Relaxed structures from a DFT study of an ordered monolayer of the phosphonic acid C11H26NO3P (R-PO(OH)2 → RPO3H* + ½ H2, R = 11-aminoundecyl) on bare Ta(110)

They can include metastable forms, forms that only their symmetry keeps from distorting, and reference structures, such as a clean host or a free molecule. Many lattices were held, and may come from another functional. Learned potentials proposed many of the starting structures, and made any amorphous part.

A slab (22 C, 50 H, 2 N, 6 O, 2 P and 28 Ta atoms), relaxed in rev-vdW-DF2 with the first 14 atoms held:
110
Lattice="8.5572 8.0679 0 -3.8032 2.6893 0 0 0 42" pbc="T T F"
Ta -1.902 1.345 1
Ta 0.951 1.345 1
Ta 0 4.034 1
Ta 2.852 4.034 1
Ta 1.902 6.723 1
Ta 4.754 6.723 1
Ta 3.803 9.412 1
Ta 0 0 3.329
Ta -0.951 2.689 3.329
Ta 1.902 2.689 3.329
Ta 0.951 5.379 3.329
Ta 3.803 5.379 3.329
Ta 2.852 8.068 3.329
Ta 5.705 8.068 3.329
Ta 0.94 1.335 5.627
Ta -0.006 4.025 5.605
Ta 3.823 9.446 5.592
Ta -1.905 1.368 5.672
Ta 2.864 4.043 5.659
Ta 1.901 6.699 5.695
Ta 4.75 6.712 5.684
Ta 1.929 2.625 7.806
Ta 2.919 8.168 7.795
Ta 0.921 5.256 7.941
Ta -0.917 2.742 8.013
Ta 3.786 5.355 8.02
Ta 8.533 8.074 7.984
Ta 5.652 8.151 8.082
O 5.409 5.343 9.654
O 2.274 5.559 9.753
O -0.097 0.187 10.223
O 5.872 8.197 10.293
O -1.369 2.364 10.412
H -2.314 2.744 10.458
P 2.055 6.861 10.566
H 4.16 7.501 10.834
P 7.168 8.849 10.791
H 3.669 3.759 11.184
O 3.361 7.249 11.383
C 0.786 6.556 11.793
H 1.256 4.451 12.002
H 4.471 4.78 12.402
C 7.299 8.86 12.584
H 3.886 9.394 12.586
H -1.069 4.721 12.748
C 1.002 5.307 12.654
H -0.325 1.354 12.764
H 6.48 9.486 12.981
H 5.24 6.944 13.072
H 1.86 5.461 13.336
C 7.334 7.487 13.279
C -0.255 4.968 13.459
H 0.342 2.934 13.882
C 5.987 7.079 13.876
H 3.209 3.172 14.018
H 2.59 7.65 14.104
H 4.271 10.223 14.099
H -2.134 3.208 14.413
C -0.058 3.806 14.432
H 5.61 7.91 14.505
H 3.969 5.321 14.734
C 6.081 5.817 14.732
C -1.342 3.413 15.162
H 0.719 4.071 15.174
H -0.835 1.331 15.484
C 4.783 5.489 15.468
H 3.086 8.639 15.48
H -1.708 4.274 15.752
H 1.417 6.085 15.8
C -1.187 2.198 16.076
H 4.47 6.37 16.063
H 5.273 9.729 16.07
H 2.804 3.755 16.426
C 1.101 6.967 16.389
C -2.475 1.824 16.81
H -0.388 2.396 16.818
H 1.919 7.146 17.116
H 6.523 7.785 17.058
C 3.62 3.953 17.15
H -2.806 2.677 17.431
H 0.299 4.564 17.516
H 3.298 4.843 17.725
H 4.11 8.148 17.704
C 6.215 8.645 17.685
H 1.67 2.204 18.096
C -0.044 5.445 18.092
C 4.93 8.293 18.435
H 7.039 8.794 18.412
H 5.351 6.182 18.676
C 2.471 2.403 18.836
H 0.764 5.647 18.825
H 4.623 9.152 19.063
H -0.83 3.014 19.174
H 2.943 6.637 19.34
C 5.062 7.045 19.308
H 2.128 3.279 19.42
H 0.523 0.695 19.737
C -1.179 3.886 19.762
H 5.883 7.173 20.039
C 3.783 6.708 20.069
H 4.019 4.668 20.285
C -2.468 3.513 20.491
H -0.394 4.081 20.516
H 3.525 7.537 20.75
H 6.399 9.556 20.775
N 3.963 5.499 20.879
H 1.019 1.657 21.141
N -2.26 2.336 21.339
H 3.177 5.363 21.518
H -3.05 2.188 21.97

A slab (22 C, 50 H, 2 N, 6 O, 2 P and 28 Ta atoms), relaxed in rev-vdW-DF2 with the first 14 atoms held:
110
Lattice="8.5572 8.0679 0 -3.8032 2.6893 0 0 0 42" pbc="T T F"
Ta -1.902 1.345 1
Ta 0.951 1.345 1
Ta 0 4.034 1
Ta 2.852 4.034 1
Ta 1.902 6.723 1
Ta 4.754 6.723 1
Ta 3.803 9.412 1
Ta 0 0 3.329
Ta -0.951 2.689 3.329
Ta 1.902 2.689 3.329
Ta 0.951 5.379 3.329
Ta 3.803 5.379 3.329
Ta 2.852 8.068 3.329
Ta 5.705 8.068 3.329
Ta -1.892 1.362 5.634
Ta 1.907 6.734 5.646
Ta 3.798 9.402 5.63
Ta 0.959 1.352 5.658
Ta -0.013 4.015 5.658
Ta 2.85 4.034 5.666
Ta 4.741 6.711 5.658
Ta 0.942 5.376 7.746
Ta -3.781 2.675 7.795
Ta 5.688 8.083 7.785
Ta -0.97 2.641 8.144
Ta 1.908 2.672 8.126
Ta 3.76 5.383 8.103
Ta 2.861 8.096 8.105
O 1.775 2.784 10.204
O 2.649 8.291 10.17
O -0.794 2.529 10.298
O 3.868 5.298 10.258
P 0.557 2.344 11.037
H -2.274 3.071 11.028
P 5.219 5.25 11.014
H 2.374 5.984 11.113
O 0.753 0.831 11.486
O 1.664 6.481 11.62
H 4.725 7.348 11.832
H 0.242 4.344 12.202
C 5.078 6.435 12.352
H 7.203 6.872 12.422
C 0.503 3.323 12.537
H 2.659 3.526 12.607
H 4.258 6.121 13.023
C 6.364 6.739 13.129
H -0.331 2.958 13.163
C 1.828 3.346 13.314
H 5.995 8.86 13.287
H 2.012 2.357 13.774
H 2.818 8.573 13.781
H 1.635 5.408 13.876
C 6.204 8.01 13.967
H -0.243 0.372 14.177
C 1.829 4.443 14.379
H 3.995 4.552 14.48
H 5.313 7.915 14.618
C 7.424 8.334 14.827
H -1.52 2.393 15
H 0.986 4.286 15.077
C 3.132 4.555 15.174
H 3.011 6.701 15.359
H 7.637 7.479 15.5
C -1.315 1.531 15.667
H 3.266 3.664 15.817
H 0.795 1.936 15.933
C 3.16 5.825 16.024
H 5.315 6.034 16.167
H 6.337 9.492 16.296
C -0.115 1.847 16.558
H -0.469 3.978 16.703
H 2.288 5.824 16.707
C 4.435 6.033 16.84
H 4.271 8.186 16.947
H 0.072 0.992 17.237
C -0.289 3.122 17.384
H 4.582 5.176 17.527
C 4.398 7.333 17.645
H 1.832 3.447 17.663
H 6.541 7.565 17.886
H -1.202 3.039 18.002
C 0.912 3.426 18.28
H 0.614 5.57 18.325
H 3.499 7.336 18.29
C 5.63 7.572 18.516
H 5.413 9.723 18.585
H 1.045 2.603 19.008
C 0.786 4.743 19.043
H 2.918 5.104 19.248
H 5.738 6.734 19.231
C 5.549 8.883 19.295
H -0.868 1.101 19.544
H -0.11 4.707 19.69
C 2.019 5.057 19.89
H 1.704 7.194 19.948
H 4.641 8.863 19.927
H -2.021 3.235 20.218
C 6.776 9.155 20.165
H 2.187 4.226 20.604
C 1.898 6.368 20.655
C -1.88 2.402 20.93
H 6.904 8.322 20.885
H 1.007 6.317 21.32
N 3.147 6.678 21.37
H -2.793 2.382 21.564
N -0.646 2.669 21.688
H 3.062 7.568 21.868
H 3.334 5.962 22.077
H -0.717 3.565 22.176
H -0.516 1.954 22.409

A slab (22 C, 50 H, 2 N, 6 O, 2 P and 28 Ta atoms), relaxed in rev-vdW-DF2 with the first 14 atoms held:
110
Lattice="8.5572 8.0679 0 -3.8032 2.6893 0 0 0 42" pbc="T T F"
Ta -1.902 1.345 1
Ta 0.951 1.345 1
Ta 0 4.034 1
Ta 2.852 4.034 1
Ta 1.902 6.723 1
Ta 4.754 6.723 1
Ta 3.803 9.412 1
Ta 0 0 3.329
Ta -0.951 2.689 3.329
Ta 1.902 2.689 3.329
Ta 0.951 5.379 3.329
Ta 3.803 5.379 3.329
Ta 2.852 8.068 3.329
Ta 5.705 8.068 3.329
Ta -1.88 1.364 5.629
Ta 0.962 1.353 5.648
Ta 2.826 4.008 5.613
Ta -0.022 4.007 5.656
Ta 1.906 6.739 5.661
Ta 4.761 6.729 5.703
Ta 3.797 9.403 5.663
Ta -3.724 2.684 7.797
Ta 0.846 5.395 7.787
Ta 3.726 5.307 7.859
Ta 5.808 8.126 7.924
Ta 2.843 8.066 8.042
Ta 1.911 2.724 8.124
Ta -0.992 2.639 8.166
O 3.468 6.619 9.695
O 6.012 6.806 9.758
O 1.738 2.953 10.193
O -0.831 2.643 10.335
H 0.987 7.095 10.52
P 4.731 6.533 10.595
P 0.532 2.579 11.066
H -2.294 3.32 11.143
O 4.806 5.092 11.266
H 4.374 8.67 11.412
O 0.797 1.121 11.657
C 4.598 7.714 11.927
H 0.112 4.674 11.967
H 6.732 8.025 12.153
C 0.45 3.731 12.44
H 2.591 4.077 12.439
H 3.703 7.447 12.517
C 5.851 7.861 12.8
H -0.355 3.417 13.127
C 1.777 3.954 13.176
H 5.495 9.953 13.171
H 1.5 6.079 13.433
H 6.033 6.926 13.363
H 2.025 3.062 13.782
C 5.702 9.041 13.762
H -0.722 1.253 13.994
C 1.72 5.197 14.067
H 3.866 5.491 14.161
H 4.815 8.888 14.406
C -1.624 1.212 14.635
H -1.915 3.351 14.768
H 0.87 5.112 14.772
C 3.005 5.446 14.857
H 2.782 7.593 15.01
H 7.089 8.418 15.314
C -1.734 2.498 15.454
H 3.203 4.584 15.525
H 0.397 2.824 15.672
C 2.942 6.729 15.687
H 5.084 7.003 15.904
H -2.631 2.448 16.1
C -0.506 2.792 16.314
H 2.049 6.697 16.341
H -0.782 4.936 16.387
C 4.181 6.981 16.547
H 3.963 9.13 16.658
H -0.34 1.953 17.018
C -0.622 4.099 17.097
H 4.327 6.127 17.237
H 1.506 4.415 17.34
C 4.091 8.277 17.354
H 6.224 8.535 17.642
H -1.53 4.069 17.728
C 0.595 4.4 17.971
H 0.308 6.545 18.013
H 3.177 8.258 17.977
H -3.511 2.614 18.324
C 5.3 8.533 18.252
H 0.736 3.578 18.699
C 0.477 5.719 18.732
H 2.609 6.076 18.946
H 5.403 7.696 18.97
C 5.195 9.843 19.033
H -1.225 2.087 19.271
H -0.42 5.684 19.378
H 5.192 5.479 19.645
C 1.707 6.03 19.583
H 4.289 9.808 19.666
C -2.135 2.062 19.898
H 1.399 1.518 19.952
H 1.87 5.199 20.298
C 1.58 7.34 20.351
H 6.565 9.298 20.617
C -2.239 3.377 20.662
H 4.489 4.595 21.01
N 2.824 7.651 21.074
H 0.664 0.657 21.314
N -0.994 3.661 21.395
H 2.73 8.533 21.585
H 3.016 6.926 21.771
H -1.069 4.551 21.894
H -0.831 2.941 22.105
